nickel monosilicide (Pnma, orthorhombic), carbon atoms randomly occupying silicon lattice sites, c = 12.0/100 per lattice site, or 24% relative to Si sites only | GGA-PBEsol (remark: many defects may have changed form on relaxing; not fully relaxed) | RMS atomic displacement from lattice sites: 0.32 Å | largest principal strain against the perfect crystal at equal volume (in any cell, uncertain by up to 2 points): 2.3 %
cobalt monosilicide (P2<sub>1</sub>3, cubic), randomly located nitrogen interstitial defects (N_i), 3.1 defects per 100 lattice sites | GGA-PBEsol | RMS atomic displacement from lattice sites: 0.12 Å | largest principal strain against the perfect crystal at equal volume (in any cell, uncertain by up to 2 points): 0.7 % | mean number of silicon neighbours around an interstitial: 2 | mean number of cobalt neighbours around an interstitial: 2.7
HfN (Fm-3m), randomly placed B atoms on N sites, 2.9 per 100 lattice sites, or 6% of the N sites | GGA-PBEsol | RMS atomic displacement from lattice sites: 0.02 Å | largest principal strain against the perfect crystal at equal volume (in any cell, uncertain by up to 2 points): 0.2 %